Relaxed structures from a DFT study of C on Ge's site at the perfect screw dislocation in Ge (Fd-3m)

They can include metastable forms and reference structures, such as a clean host or a free molecule. Learned potentials proposed many of the starting structures, and made any amorphous part.

The defect in the dipole's cell (CGe575), relaxed in r2SCAN:
576
Lattice="21.2816 -19.7002 2.0054 20.7081 19.7002 -2.014 0 0 16.0607" pbc="T T T"
Ge 30.198 10.251 -1.003
Ge 27.855 9.483 -0.773
Ge 13.864 6.902 -0.658
Ge 13.857 9.361 -0.721
Ge 25.525 6.197 -0.561
Ge 16.178 10.207 -0.58
Ge 23.176 10.288 -0.565
Ge 25.488 13.594 -0.606
Ge 18.553 6.136 -0.487
Ge 20.868 6.983 -0.477
Ge 20.856 9.444 -0.521
Ge 16.182 12.669 -0.546
Ge 23.166 12.751 -0.513
Ge 18.498 13.512 -0.469
Ge 18.588 3.676 -0.342
Ge 18.475 15.972 -0.332
Ge 20.781 16.83 -0.31
Ge 20.716 19.288 -0.052
Ge 14.195 -0.484 0.048
Ge 16.458 0.355 -0.036
Ge 40.811 0.409 0.005
Ge 5.835 0.474 0.086
Ge 30.069 0.551 0.289
Ge 25.751 -3.664 0.411
Ge 14.126 -2.949 0.372
Ge 5.71 2.921 0.375
Ge 36.075 3.625 0.399
Ge 33.76 2.758 0.524
Ge 28.068 -2.816 0.558
Ge 8.044 3.671 0.63
Ge 11.839 -6.301 0.746
Ge 11.844 -3.881 0.666
Ge 8.041 6.151 0.734
Ge 30.457 -6.971 0.872
Ge 31.357 6.972 0.879
Ge 10.336 9.419 1.021
Ge 31.385 9.433 0.959
Ge 9.483 -6.988 1.083
Ge 10.356 6.951 1.093
Ge 32.772 -6.168 1.231
Ge 29.001 6.281 1.215
Ge 12.679 10.192 1.244
Ge 32.773 -3.688 1.334
Ge 28.989 3.861 1.295
Ge 26.684 10.292 1.285
Ge 26.677 12.761 1.347
Ge 7.065 -2.774 1.439
Ge 12.754 2.794 1.403
Ge 15.051 6.101 1.397
Ge 17.357 9.402 1.443
Ge 24.354 9.474 1.423
Ge 15.074 3.636 1.547
Ge 22.043 6.168 1.539
Ge 17.37 6.941 1.493
Ge 24.358 7.013 1.458
Ge 19.676 10.245 1.486
Ge 19.667 12.705 1.531
Ge 15.008 13.486 1.45
Ge 21.981 13.55 1.52
Ge 4.748 -3.636 1.562
Ge 35.106 -2.936 1.59
Ge 26.71 2.922 1.589
Ge 10.756 -0.571 1.673
Ge 19.762 2.853 1.702
Ge 22.068 3.707 1.678
Ge 21.948 16.009 1.665
Ge 34.984 -0.487 1.878
Ge 26.633 0.457 1.914
Ge 17.55 -0.476 2.041
Ge 24.376 -0.399 1.995
Ge 12.975 0.364 1.962
Ge 19.845 0.398 1.982
Ge 37.303 0.379 1.987
Ge 2.282 0.468 1.999
Ge 6.973 -0.339 2.115
Ge 20.038 -16.835 2.276
Ge 22.343 -15.978 2.296
Ge 22.238 -3.704 2.304
Ge 17.611 -2.941 2.291
Ge 24.541 -2.845 2.348
Ge 22.32 -13.523 2.432
Ge 19.961 -7.013 2.445
Ge 15.297 -3.765 2.386
Ge 37.258 2.827 2.356
Ge 4.54 3.743 2.389
Ge 17.662 -12.766 2.479
Ge 24.635 -12.685 2.509
Ge 17.662 -10.306 2.534
Ge 24.629 -10.226 2.541
Ge 19.976 -9.467 2.528
Ge 15.316 -6.221 2.527
Ge 22.271 -6.161 2.451
Ge 15.341 -13.607 2.569
Ge 26.95 -6.923 2.621
Ge 10.63 -2.897 2.612
Ge 13.022 -9.499 2.75
Ge 26.941 -9.381 2.687
Ge 13.001 -7.049 2.744
Ge 29.308 -3.654 2.695
Ge 32.551 3.642 2.662
Ge 29.288 -6.128 2.816
Ge 9.2 3.006 2.763
Ge 32.55 6.112 2.805
Ge 30.098 0.595 2.932
Ge 9.104 0.595 3.047
Ge 30.183 10.265 3.018
Ge 33.975 -7.053 3.238
Ge 8.304 -6.131 3.162
Ge 30.198 3.005 3.216
Ge 11.547 6.112 3.171
Ge 8.318 -3.656 3.281
Ge 11.553 3.64 3.314
Ge 27.846 7.02 3.288
Ge 13.857 9.396 3.301
Ge 27.85 9.481 3.274
Ge 31.619 -2.891 3.363
Ge 13.872 6.929 3.363
Ge 16.184 10.215 3.435
Ge 23.173 10.28 3.447
Ge 25.484 13.582 3.395
Ge 18.546 6.13 3.525
Ge 25.524 6.202 3.463
Ge 20.863 6.977 3.534
Ge 20.854 9.437 3.49
Ge 16.178 12.675 3.468
Ge 23.165 12.741 3.498
Ge 18.493 13.52 3.547
Ge 36.28 -3.753 3.595
Ge 3.542 -2.829 3.631
Ge 16.266 2.811 3.615
Ge 25.541 3.743 3.592
Ge 38.588 -2.904 3.698
Ge 23.237 2.891 3.709
Ge 18.577 3.669 3.669
Ge 18.469 15.981 3.686
Ge 20.774 16.833 3.709
Ge 38.537 -0.442 3.94
Ge 27.969 -0.344 3.866
Ge 3.376 -0.383 3.984
Ge 21.005 -0.427 4.022
Ge 16.313 0.363 3.985
Ge 23.287 0.435 3.992
Ge 33.966 0.373 4.014
Ge 40.838 0.417 3.993
Ge 20.693 19.288 3.989
Ge 13.993 -0.495 4.098
Ge 5.637 0.462 4.067
Ge 23.505 -16.768 4.297
Ge 18.862 -16.02 4.32
Ge 18.782 -3.777 4.325
Ge 21.072 -2.884 4.28
Ge 31.752 -0.568 4.305
Ge 25.739 -3.645 4.422
Ge 14.117 -2.944 4.387
Ge 5.71 2.925 4.392
Ge 36.069 3.648 4.429
Ge 18.838 -13.56 4.468
Ge 25.804 -13.503 4.519
Ge 21.157 -12.716 4.452
Ge 23.457 -9.425 4.534
Ge 16.49 -7.039 4.526
Ge 23.447 -6.961 4.488
Ge 18.819 -6.254 4.479
Ge 28.056 -2.78 4.541
Ge 14.173 -12.786 4.626
Ge 21.148 -10.267 4.584
Ge 16.55 -9.493 4.588
Ge 25.765 -6.113 4.581
Ge 11.783 -3.691 4.643
Ge 33.75 2.8 4.575
Ge 28.121 -12.687 4.698
Ge 14.213 -10.332 4.714
Ge 28.079 -10.231 4.733
Ge 11.788 -6.17 4.749
Ge 7.991 3.858 4.685
Ge 7.997 6.278 4.764
Ge 30.456 -6.988 4.896
Ge 31.359 6.95 4.883
Ge 30.423 -9.449 4.979
Ge 10.351 9.428 5.03
Ge 31.364 9.417 4.961
Ge 9.471 -6.968 5.11
Ge 10.352 6.966 5.1
Ge 32.815 -6.296 5.232
Ge 29.043 6.151 5.244
Ge 32.831 -3.873 5.31
Ge 29.043 3.67 5.349
Ge 12.684 10.21 5.284
Ge 26.662 10.318 5.3
Ge 7.075 -2.815 5.419
Ge 15.05 6.087 5.411
Ge 24.346 9.474 5.441
Ge 26.659 12.775 5.367
Ge 12.765 2.757 5.451
Ge 17.37 6.936 5.509
Ge 24.349 7.014 5.475
Ge 17.36 9.4 5.457
Ge 19.681 10.244 5.499
Ge 19.672 12.706 5.541
Ge 15.011 13.488 5.473
Ge 21.989 13.554 5.531
Ge 4.754 -3.655 5.563
Ge 35.113 -2.927 5.605
Ge 26.71 2.918 5.606
Ge 15.083 3.618 5.568
Ge 22.034 6.173 5.552
Ge 9.073 0.55 5.689
Ge 19.754 2.857 5.713
Ge 22.06 3.714 5.689
Ge 21.959 16.016 5.674
Ge 35.195 -0.458 5.928
Ge 26.831 0.468 5.896
Ge 17.539 -0.464 5.997
Ge 6.856 -0.386 5.979
Ge 24.512 -0.395 6.005
Ge 19.82 0.401 5.969
Ge 37.457 0.407 6.01
Ge 12.857 0.322 6.127
Ge 2.282 0.452 6.052
Ge 20.05 -16.825 6.289
Ge 22.332 -15.925 6.339
Ge 22.245 -3.693 6.322
Ge 17.591 -2.92 6.281
Ge 15.286 -3.767 6.401
Ge 24.555 -2.844 6.375
Ge 37.307 2.864 6.359
Ge 4.538 3.747 6.4
Ge 22.297 -13.437 6.496
Ge 17.655 -12.754 6.5
Ge 24.636 -12.689 6.52
Ge 19.998 -7.083 6.519
Ge 15.308 -6.224 6.532
Ge 22.271 -6.152 6.472
Ge 15.339 -13.595 6.598
Ge 17.734 -10.304 6.604
Ge 24.534 -10.241 6.598
Ge 26.934 -6.959 6.63
Ge 9.202 2.873 6.63
Ge 12.99 -9.499 6.72
Ge 26.887 -9.42 6.727
Ge 12.985 -7.039 6.706
Ge 29.263 -3.667 6.678
Ge 32.505 3.635 6.711
Ge 20.134 -9.576 6.785
Ge 29.26 -6.139 6.825
Ge 10.629 -3.022 6.776
Ge 32.523 6.111 6.83
Ge 31.719 -0.617 6.946
Ge 30.18 10.252 7.028
Ge 10.727 -0.613 7.061
Ge 8.281 -6.126 7.189
Ge 31.617 -3.027 7.231
Ge 11.527 6.107 7.178
Ge 33.971 -7.032 7.303
Ge 8.277 -3.656 7.331
Ge 11.513 3.633 7.298
Ge 27.836 7.031 7.252
Ge 13.867 9.361 7.308
Ge 27.842 9.483 7.258
Ge 30.193 2.868 7.379
Ge 13.866 6.902 7.371
Ge 16.185 10.208 7.449
Ge 25.487 13.597 7.424
Ge 18.554 6.138 7.543
Ge 25.523 6.196 7.47
Ge 20.857 9.445 7.509
Ge 23.176 10.29 7.465
Ge 16.185 12.669 7.483
Ge 23.166 12.752 7.517
Ge 36.277 -3.754 7.606
Ge 3.563 -2.83 7.635
Ge 16.284 2.82 7.643
Ge 25.536 3.738 7.61
Ge 20.869 6.984 7.554
Ge 18.5 13.513 7.559
Ge 38.581 -2.901 7.722
Ge 23.229 2.893 7.714
Ge 18.588 3.68 7.689
Ge 18.476 15.973 7.695
Ge 20.781 16.833 7.717
Ge 33.849 0.325 7.878
Ge 3.515 -0.378 8.003
Ge 20.982 -0.422 8.009
Ge 27.84 -0.407 8.031
Ge 38.532 -0.446 8.004
Ge 16.452 0.372 7.995
Ge 23.282 0.435 7.955
Ge 40.812 0.42 8.031
Ge 20.716 19.291 7.972
Ge 14.193 -0.478 8.079
Ge 5.837 0.476 8.113
Ge 23.509 -16.786 8.3
Ge 18.913 -15.954 8.329
Ge 18.759 -3.73 8.31
Ge 21.063 -2.876 8.288
Ge 30.06 0.537 8.319
Ge 25.72 -3.706 8.44
Ge 14.118 -2.942 8.403
Ge 5.713 2.925 8.402
Ge 36.079 3.63 8.427
Ge 18.892 -13.469 8.475
Ge 25.8 -13.495 8.545
Ge 21.151 -12.365 8.477
C 21.141 -10.263 8.506
Ge 23.122 -9.543 8.532
Ge 16.476 -7.038 8.534
Ge 23.378 -7.045 8.495
Ge 18.79 -6.188 8.451
Ge 14.148 -12.777 8.645
Ge 16.478 -9.498 8.57
Ge 25.72 -6.187 8.591
Ge 28.045 -2.845 8.586
Ge 33.763 2.759 8.551
Ge 14.149 -10.309 8.709
Ge 11.838 -3.877 8.697
Ge 8.047 3.671 8.659
Ge 28.115 -12.667 8.761
Ge 28.105 -10.214 8.756
Ge 11.83 -6.297 8.777
Ge 8.042 6.151 8.761
Ge 30.455 -6.974 8.902
Ge 31.352 6.97 8.909
Ge 30.446 -9.44 8.984
Ge 10.349 9.419 9.041
Ge 31.366 9.431 8.985
Ge 9.476 -6.987 9.114
Ge 10.357 6.951 9.121
Ge 28.999 6.278 9.245
Ge 32.771 -6.171 9.261
Ge 28.987 3.857 9.325
Ge 12.689 10.191 9.269
Ge 26.68 10.294 9.318
Ge 32.772 -3.691 9.364
Ge 12.755 2.797 9.435
Ge 15.051 6.105 9.429
Ge 26.675 12.764 9.379
Ge 7.065 -2.772 9.468
Ge 17.371 6.943 9.524
Ge 24.358 7.015 9.489
Ge 17.361 9.403 9.474
Ge 24.352 9.475 9.455
Ge 19.679 10.247 9.517
Ge 15.009 13.483 9.479
Ge 21.982 13.553 9.55
Ge 4.747 -3.633 9.591
Ge 35.105 -2.937 9.621
Ge 26.708 2.919 9.619
Ge 15.074 3.641 9.58
Ge 22.043 6.17 9.569
Ge 19.668 12.707 9.561
Ge 10.756 -0.568 9.704
Ge 19.762 2.857 9.733
Ge 22.068 3.708 9.709
Ge 21.948 16.012 9.693
Ge 34.984 -0.488 9.909
Ge 26.632 0.454 9.944
Ge 24.375 -0.402 10.023
Ge 12.974 0.367 9.994
Ge 19.844 0.401 10.013
Ge 37.302 0.378 10.016
Ge 2.281 0.475 10.004
Ge 17.545 -0.461 10.065
Ge 6.973 -0.337 10.144
Ge 20.139 -9.57 10.229
Ge 20.041 -16.822 10.302
Ge 22.323 -15.916 10.292
Ge 22.237 -3.699 10.331
Ge 17.601 -2.921 10.306
Ge 22.294 -13.431 10.424
Ge 19.992 -7.075 10.41
Ge 15.292 -3.761 10.411
Ge 24.54 -2.848 10.377
Ge 37.257 2.827 10.385
Ge 4.54 3.748 10.414
Ge 17.658 -12.762 10.499
Ge 24.63 -12.681 10.545
Ge 17.744 -10.31 10.495
Ge 24.53 -10.232 10.523
Ge 15.308 -6.218 10.55
Ge 22.267 -6.155 10.473
Ge 15.339 -13.606 10.598
Ge 26.936 -6.933 10.644
Ge 10.628 -2.894 10.644
Ge 26.877 -9.387 10.681
Ge 29.299 -3.662 10.722
Ge 32.551 3.64 10.69
Ge 12.994 -9.498 10.767
Ge 12.995 -7.048 10.77
Ge 29.278 -6.136 10.841
Ge 9.2 3.007 10.793
Ge 32.551 6.11 10.833
Ge 30.096 0.593 10.96
Ge 30.183 10.266 11.05
Ge 9.103 0.597 11.077
Ge 8.302 -6.128 11.194
Ge 30.198 3.003 11.244
Ge 11.547 6.113 11.2
Ge 33.977 -7.055 11.267
Ge 8.316 -3.653 11.313
Ge 11.553 3.642 11.345
Ge 27.847 7.02 11.318
Ge 13.859 9.397 11.331
Ge 27.85 9.482 11.305
Ge 31.613 -2.897 11.391
Ge 13.872 6.93 11.395
Ge 25.482 13.589 11.426
Ge 25.524 6.201 11.493
Ge 20.854 9.439 11.523
Ge 16.186 10.215 11.465
Ge 23.174 10.282 11.48
Ge 16.178 12.674 11.499
Ge 23.164 12.744 11.529
Ge 36.28 -3.758 11.623
Ge 16.266 2.813 11.648
Ge 25.542 3.742 11.621
Ge 18.547 6.131 11.557
Ge 20.863 6.978 11.565
Ge 18.493 13.519 11.578
Ge 38.587 -2.91 11.727
Ge 3.54 -2.819 11.656
Ge 23.237 2.89 11.738
Ge 18.577 3.67 11.7
Ge 18.468 15.979 11.717
Ge 20.774 16.832 11.74
Ge 27.968 -0.345 11.896
Ge 38.534 -0.451 11.967
Ge 3.372 -0.368 12.004
Ge 16.314 0.364 12.018
Ge 23.288 0.434 12.02
Ge 33.964 0.369 12.044
Ge 40.834 0.407 12.02
Ge 20.692 19.286 12.019
Ge 13.993 -0.494 12.128
Ge 21.005 -0.428 12.051
Ge 5.636 0.464 12.095
Ge 23.505 -16.759 12.281
Ge 18.862 -16.02 12.348
Ge 18.782 -3.778 12.31
Ge 21.072 -2.885 12.307
Ge 31.748 -0.572 12.333
Ge 21.149 -10.265 12.433
Ge 18.817 -6.255 12.433
Ge 14.118 -2.943 12.417
Ge 5.709 2.926 12.418
Ge 18.837 -13.561 12.486
Ge 21.155 -12.717 12.484
Ge 16.55 -9.496 12.542
Ge 16.49 -7.042 12.538
Ge 23.448 -6.962 12.507
Ge 25.74 -3.645 12.452
Ge 36.068 3.644 12.459
Ge 25.806 -13.499 12.551
Ge 23.457 -9.426 12.565
Ge 25.766 -6.113 12.608
Ge 28.056 -2.781 12.571
Ge 33.749 2.798 12.603
Ge 14.173 -12.788 12.653
Ge 28.124 -12.684 12.723
Ge 14.212 -10.334 12.7
Ge 28.086 -10.229 12.717
Ge 11.784 -3.69 12.673
Ge 7.989 3.862 12.713
Ge 11.788 -6.17 12.778
Ge 7.998 6.282 12.791
Ge 30.456 -6.988 12.92
Ge 31.363 6.95 12.911
Ge 30.428 -9.448 12.984
Ge 31.38 9.417 12.984
Ge 9.471 -6.967 13.14
Ge 10.353 6.969 13.129
Ge 10.347 9.43 13.051
Ge 32.813 -6.3 13.258
Ge 32.826 -3.88 13.337
Ge 29.046 6.152 13.274
Ge 12.68 10.21 13.311
Ge 26.666 10.319 13.333
Ge 29.046 3.671 13.378
Ge 15.049 6.087 13.443
Ge 26.66 12.777 13.397
Ge 7.075 -2.813 13.45
Ge 12.764 2.758 13.483
Ge 17.369 6.936 13.541
Ge 24.35 7.014 13.505
Ge 17.357 9.4 13.49
Ge 24.349 9.475 13.473
Ge 19.678 10.244 13.531
Ge 15.01 13.485 13.503
Ge 4.75 -3.647 13.592
Ge 35.106 -2.941 13.632
Ge 26.713 2.921 13.635
Ge 15.083 3.617 13.601
Ge 22.035 6.172 13.583
Ge 19.671 12.706 13.573
Ge 21.988 13.554 13.563
Ge 9.071 0.551 13.719
Ge 19.755 2.855 13.743
Ge 22.06 3.712 13.719
Ge 21.958 16.016 13.707
Ge 26.833 0.472 13.924
Ge 17.545 -0.481 14.023
Ge 35.184 -0.477 13.957
Ge 6.854 -0.385 14.009
Ge 24.514 -0.391 14.033
Ge 19.821 0.397 13.999
Ge 37.442 0.376 14.038
Ge 2.284 0.444 14.085
Ge 12.857 0.322 14.158
Ge 20.045 -16.839 14.314
Ge 22.349 -15.985 14.335
Ge 17.603 -2.945 14.299
Ge 15.291 -3.772 14.426
Ge 22.249 -3.694 14.351
Ge 24.559 -2.838 14.404
Ge 37.278 2.82 14.391
Ge 4.539 3.741 14.43
Ge 22.326 -13.529 14.48
Ge 17.663 -12.757 14.522
Ge 19.978 -9.461 14.487
Ge 19.967 -7.007 14.482
Ge 22.279 -6.154 14.493
Ge 15.344 -13.596 14.626
Ge 24.641 -12.691 14.557
Ge 17.664 -10.298 14.568
Ge 24.629 -10.234 14.589
Ge 15.314 -6.23 14.554
Ge 13.012 -9.501 14.736
Ge 26.951 -9.418 14.723
Ge 12.99 -7.042 14.731
Ge 26.945 -6.952 14.656
Ge 29.267 -3.662 14.708
Ge 9.198 2.876 14.66
Ge 32.51 3.639 14.74
Ge 10.632 -3.023 14.808
Ge 29.268 -6.133 14.852
Ge 32.53 6.114 14.86
Ge 31.718 -0.615 14.975
Ge 10.727 -0.613 15.091
Ge 8.284 -6.126 15.22
Ge 11.525 6.109 15.208
Ge 33.97 -7.032 15.333
Ge 31.62 -3.026 15.26
Ge 11.51 3.634 15.328
Ge 27.839 7.032 15.281
Ge 8.279 -3.656 15.361
Ge 30.199 2.877 15.409
Ge 36.275 -3.758 15.636
Ge 25.538 3.739 15.64
Ge 3.562 -2.829 15.671
Ge 16.288 2.808 15.673
Ge 23.23 2.892 15.745
Ge 38.58 -2.908 15.753
Ge 33.848 0.323 15.908
Ge 38.53 -0.454 16.036
Ge 3.512 -0.376 16.044
Ge 20.984 -0.426 16.04
Ge 23.283 0.434 15.986
Ge 27.852 -0.387 16.06
Ge 23.513 -16.8 16.331
Ge 18.763 -3.742 16.344
Ge 21.066 -2.881 16.32
Ge 18.872 -16.02 16.359
Ge 18.841 -13.563 16.504
Ge 21.154 -12.718 16.494
Ge 21.144 -10.263 16.537
Ge 23.451 -6.962 16.529
Ge 18.79 -6.201 16.484
Ge 25.809 -13.501 16.575
Ge 16.49 -9.492 16.599
Ge 23.458 -9.421 16.578
Ge 16.474 -7.035 16.564
Ge 25.77 -6.126 16.623
Ge 14.155 -12.776 16.675
Ge 14.163 -10.308 16.736
Ge 28.121 -12.665 16.792
Ge 28.12 -10.212 16.787
Ge 30.455 -9.439 17.013
